Computed values

Task: estimate the DFT-r2SCAN result for GaMg₃Sr [No. 63] (remark: doubtful: the cell and its end members may not have kept one structure).
Answer: mixing energy relative to SrGa₄ and SrMg₄ in the I4/mmm structure -73.25 meV/atom